First-principles data

[mBEEF] trigonal HfZrNb2N4 in P3m1: density of states within about 0.4 eV of the Fermi level = 0.266 states/eV per atom
[DFT (LDA)] FePd2O6, neutral Pd on the Fe site (PdFe) in a sheet, 36-atom simulation cell: density of states within about 0.4 eV of the Fermi level = 0.312 states/eV per atom, spin polarisation near the Fermi level = -92.12 %, net spin moment of the cell = 5.998 μB, largest spin moment on one atom = 1.725 μB
[HISS+SOC] tetragonal TiNbAl2 in P4/mmm, Hf replacing Nb (HfNb), substituted fraction x = 1/8: density of states within about 0.4 eV of the Fermi level = 0.406 states/eV per atom
[DFT-HSE06] Hf3SnSe6Te2, sheet: density of states within about 0.4 eV of the Fermi level = 0.094 states/eV per atom
[WC] A15 Ta3Sn, Be replacing Sn (BeSn), 25% Be substitution (remark: doubtful: the average over energy may be far from the value at the Fermi level itself, and can even change the other way): density of states within about 0.4 eV of the Fermi level = 1.032 states/eV per atom
[DFT-PBEsol] orthorhombic Ba2AgIn3Sn4 in C222, Al replacing Sn (AlSn) (site 1 of 3), substituted fraction x = 1/12: density of states within about 0.4 eV of the Fermi level = 0.359 states/eV per atom
[DFT-r2SCAN] rhombohedral Pd7Ag6 in R-3m, neutral missing Ag atom (VAg) (8-fold site), 52-atom simulation cell: density of states within about 0.4 eV of the Fermi level = 0.573 states/eV per atom
[DFT-HSE06] orthorhombic Y3Pt2Si3 in Cmcm, Al replacing Si (AlSi) (9-fold site), substituted fraction x = 1/18: density of states within about 0.4 eV of the Fermi level = 0.271 states/eV per atom
[DFT-HSE06] tetragonal Sr2Pd4In3Ga in P-4m2, Ca replacing Sr (CaSr), substituted fraction x = 1/8: density of states within about 0.4 eV of the Fermi level = 0.391 states/eV per atom
[DFT-r2SCAN] tetragonal TiNb7 in I4/mmm, Cr replacing Nb (CrNb) (site 2 of 3), substituted fraction x = 1/28: density of states within about 0.4 eV of the Fermi level = 1.439 states/eV per atom
[DFT-HSE06] Y4InS2 in P21/m: density of states within about 0.4 eV of the Fermi level = 0.499 states/eV per atom
[DFT-r2SCAN] tetragonal CaPd2GeSi in I4mm, Sn replacing Si (SnSi), substituted fraction x = 1/5: density of states within about 0.4 eV of the Fermi level = 0.479 states/eV per atom
[rVV10] monoclinic Ga5N2P2Sb in Cm: density of states within about 0.4 eV of the Fermi level = 0.167 states/eV per atom
[DFT (LDA)] Sc6Ge2PTe3 in C2/m, neutral Te vacancy (site 1 of 2), 36-atom cell: density of states within about 0.4 eV of the Fermi level = 0.387 states/eV per atom
[DFT-PBEsol] LaCuIrGe2 in I-4m2, Co substituting for Ir, 1 in 5: density of states within about 0.4 eV of the Fermi level = 0.662 states/eV per atom, spin polarisation near the Fermi level = -5.53 %, net spin moment of the cell = 0.935 μB, largest spin moment on one atom = 0.798 μB
[HSE03] hcp yttrium: density of states within about 0.4 eV of the Fermi level = 1.545 states/eV per atom
[DFT-r2SCAN] 6H-BaRuO3 in P63/mmc: density of states within about 0.4 eV of the Fermi level = 0.645 states/eV per atom
[v2-sregTM] ScNi4Au in F-43m: density of states within about 0.4 eV of the Fermi level = 1.051 states/eV per atom
[DFT (LDA)] A15 V3Pd: density of states within about 0.4 eV of the Fermi level = 1.365 states/eV per atom
[DFT-r2SCAN] trigonal platinum ditelluride (PtTe2) in P-3m1, Ti replacing Pt (TiPt), 11.1% Ti substitution: density of states within about 0.4 eV of the Fermi level = 0.356 states/eV per atom
[DFT-r2SCAN] orthorhombic Ir2Si in Pnma: density of states within about 0.4 eV of the Fermi level = 0.448 states/eV per atom
[r2SCAN-L] K3Ta2PbO9 in P-3m1, Ba substituting for K (site 1 of 2), 1 in 6: density of states within about 0.4 eV of the Fermi level = 0.386 states/eV per atom
[DFT-PBEsol] rhombohedral Mg2RhAl3 in R-3m, Ir replacing Rh (IrRh), 12.5% Ir substitution: density of states within about 0.4 eV of the Fermi level = 0.358 states/eV per atom
[v2-sregTM] cubic TaCo4Cu in F-43m: density of states within about 0.4 eV of the Fermi level = 1.046 states/eV per atom, spin polarisation near the Fermi level = -40.82 %, largest spin moment on one atom = 1.082 μB
[DFT-HSE06] Cu3AsS4 in P-43m, Bi substituting for As, 1 in 4: density of states within about 0.4 eV of the Fermi level = 0.239 states/eV per atom
[DFT (LDA)] FeSi-type PdAl: density of states within about 0.4 eV of the Fermi level = 0.274 states/eV per atom
[DFT-r2SCAN] orthorhombic La2Ni9Si in Cmmm: density of states within about 0.4 eV of the Fermi level = 0.865 states/eV per atom
[rMS-RPBEl] cubic NiAu7 in Fm-3m, neutral native Au interstitial (Au_i), 32-atom simulation cell (remark: doubtful: the average over energy may be far from the value at the Fermi level itself, and can even change the other way): density of states within about 0.4 eV of the Fermi level = 0.474 states/eV per atom
[DFT-r2SCAN] BaYCuNiO5 in P4mm, Ag substituting for Cu, 1 in 4: density of states within about 0.4 eV of the Fermi level = 0.271 states/eV per atom, spin polarisation near the Fermi level = 50.38 %, net spin moment of the cell = 3.685 μB, largest spin moment on one atom = 1.146 μB
[r2SCAN+D3(BJ)] rhombohedral TaMoS4 in R3m: density of states within about 0.4 eV of the Fermi level = 0.333 states/eV per atom
[DFT-HSE06] tetragonal PtGaSi in P4/nmm: density of states within about 0.4 eV of the Fermi level = 0.288 states/eV per atom
[DFT-PBEsol] Ti2WCu in P4/mmm, neutral O interstitial, 32-atom cell: density of states within about 0.4 eV of the Fermi level = 0.900 states/eV per atom